We ran r²SCAN+rVV10 on Bi₂Sb₂SeTe₅ (C2/m, no. 12) (remark: doubtful: the gap is so narrow that the bands may be inverted) and found that its CBM effective mass is 0.10 m_e.

We ran r²SCAN+rVV10 on P substituting for S (site 2 of 3) in Hf4S7Se (P3m1) (1 in 21) (remark: doubtful: it includes the strain energy of another functional's geometry) and found that its substitutional energy is 3.05 eV.

We ran r2SCAN on nitrogen at the oxygen position (site 1 of 3) in hedenbergite (CaFeSi₂O₆) (4.17% N) and found that its total spin moment ms of the cell is 17 Bohr magnetons and its highest spin moment of any atom is 3.834 Bohr magnetons.

We ran PET-OMAD-S (machine-learned potential) on Sb₄Se₃Te₃ (P-1, no. 2) and found that its volume per atom is 28.9 Å^3/atom.

We ran r2SCAN on a (110) film of TiO₂ (about 10 Å thick, with S for the outermost O) and found that its calculated band gap is 0.00 eV.

We ran PBEsol on a neutral sulfur-on-selenium antisite defect in Sn₂S₃Se (Imm2, no. 44) (24-atom cell) and found that its mean radial shift ⟨Δr⟩ of the defect's first neighbours (negative if inward) is -0.013 angstrom and its largest atomic shift in the host crystal is 0.026 angstrom.

When a neutral missing indium atom (site 1 of 2) in InTe (R3m, no. 160) (under +1.2% of biaxial strain in the (0001) plane, 28-atom cell) is calculated with PBE+D3(BJ), the mean radial shift ⟨Δr⟩ of the defect's first neighbours (negative if inward) is -0.735 angstrom and the largest atomic shift in the host crystal is 1.338 angstrom.

We ran PBEsol on MgCuIn4S8 (F-43m) and found that its formation energy is -0.64 eV per atom.

We ran PBEsol on a NiAs-type BiNi(10-10) slab (14.2 Å film) and found that its work function φ is 4.22 eV.

We ran PBEsol on a neutral C vacancy (site 2 of 3) in Ti2Ta2C3 (R3m) (28-atom cell) and found that its mean radial shift ⟨Δr⟩ of the defect's first neighbours (negative if inward) is 0.048 angstrom and its largest atomic shift in the host crystal is 0.067 angstrom.

We ran PBE on a sheet of Hf₂Ta₂S₄Te₃Se and found that its mixing energy relative to isostructural HfTaS₂Se₂ and HfTaS₂Te₂ sheets is 0.660 meV atom⁻¹.

We ran PBE on As substituting for Ge in Si3C2Ge (P3m1) (1 in 4) and found that its DOS near EF (about ±0.4 eV) is 0.243 states/eV per atom.